Simulation summary

Task: estimate the SCAN+rVV10 result for MgAgAs-type TiPtGe (ε_biax = +3% in the (110) plane).
Answer: E_strain 28.59 meV/atom and average in-plane stress (tensile positive) 8.435 GPa

Task: estimate the DFT (PBEsol) result for ordered Sn0.1Ge0.3Si0.6 (space group Imm2, orthorhombic) (ε_biax = +1.5% in the (100) plane).
Answer: E_strain 5.119 meV/atom and average in-plane stress (tensile positive) 2.435 GPa

Q: What does PET-MAD-S 1.6 (machine-learned potential) give for AlB2-type ZrB2 (under +3% shear between [0001] and [1-100])?
A: The E_strain is 5.997 meV/atom and the σ_shear is 6.488 GPa.

Task: estimate the PET-MAD-S 1.6 (machine-learned potential) result for stannite-type Cu2CdSiTe4 (ε_[100] = -2%, uniaxial).
Answer: E_strain 1.242 meV/atom and uniaxial stress (tension positive) -0.690 GPa